First-principles data

melt-quenched amorphous InGaZnO4 (quench rate 3 K/ps), O atom (bonded to 3 Ga; 2.78 Å from the defect) at an O vacancy holding one H (charge -1; as H on metal; the missing O was bonded to 3 Ga; nearest metals Ga at 1.9 Å, Ga at 2.4 Å, Ga at 2.5 Å, Ga at 2.7 Å and Zn at 3.4 Å) by HSE06 on r2SCAN geometries (remark: such values missed their lab check; a learned potential made the glass; it may ionize in a larger cell; metals trap two of the electrons, and in HSE06 such forms are almost never as stable as charge +1) → C_Q(¹⁷O) 4.77 MHz